Calculated properties

DFT-PBEsol run on Ca2PtO4 (Pbam), (100) surface plane, 14.3 Å thick film finished: electron affinity = 3.69 eV
DFT-r2SCAN run on RbHS (P21/m), (010) surface plane, 10.1 Å thick film finished: electron affinity = 1.28 eV
DFT (LDA) run on MgHgTe2 (Pmn21), (100) surface, 11.5 Å film finished: electron affinity = 4.32 eV
MGGAC run on InAl4N5 (I-4), (100) surface plane, 14.2 Å thick film finished: electron affinity = 4.63 eV